Crystal & Space group & Theory & Remark & Mixing enthalpy with respect to Fm-3m Cs$_{2}$InBiCl$_{6}$ and Fm-3m Cs$_{2}$InBiBr$_{6}$ [meV per atom] \\
\hline
tetragonal Cs$_{2}$InBiBr$_{5}$Cl & I4mm & PBE+D3(BJ) & doubtful: it includes the strain energy of another functional's geometry & 1.163 \\
tetragonal Cs$_{2}$InBiBrCl$_{5}$ & I4mm & PET-OMat-S (machine-learned potential) & doubtful: the cell and its end members may not have kept one structure & -1.991 \\